Simulation summary

CdZnTe2 (#156) (-1.5% (0001) biaxial strain) was studied in LDA (remark: without LO-TO splitting), where its top optical phonon equals 184 cm-1.
Within PBEsol, Zr2Rh4AlPb (R-3m) is found to have a density of states within about 0.2 eV of the Fermi level of 0.626 states/eV per atom.
Within PET-OMat-S (machine-learned potential), CoNi3Ge2Si2 (#6) (under biaxial strain of +1.6% in the (010) plane, other dimensions fixed) is found to have an energy relative to the unstrained cell of 6.721 meV/atom and a mean in-plane stress, positive in tension of 5.092 GPa.
Within PBEsol, TiWRuAl2 (#107) (under uniaxial strain of +2% in the [100] direction) is found to have a density of states within about 0.2 eV of the Fermi level of 0.748 states/eV per atom and a uniaxial stress, positive in tension of 2.424 GPa.